crystal	system	functional	remark	apparent activation energy relative to the separated reactants [eV]	activation energy from the adsorbed state [eV]	ΔE$_{TS}$, inhibited minus uninhibited surface, each at its best site [eV]	reaction energy from the separated reactants to the adsorbed products [eV]	ΔE, separated reactants → separated products [eV]
methylated amorphous SiO$_{2}$ as a model for SiOCH, with 2.8 Si–CH$_{3}$ nm⁻² and 1.4 OH nm⁻²	reaction O-H* + RuCp2 → O-Ru(C5H5)* + CpH (RuCp2 = bis(cyclopentadienyl)ruthenium) at a full inhibitor layer of butylphosphonic acid (bound by BuPO3H2 + OH* → PC4H10O3* + H2O; 0.7 per nm²), 1.45 nm² cell	optB88-vdW//r2SCAN+rVV10	not checked against measurements; one patch of a glass that a learned potential made; the slab may have a lower form	1.45	2.38	0.40	0.67	2.27